Task: estimate the PET-OMat-S (machine-learned potential) result for ordered Zr0.25Ti0.75Si2 (space group C222) (+2% axial strain in the [100] direction).
Answer: elastic strain energy 4.013 meV/atom and uniaxial stress (tension positive) 4.201 GPa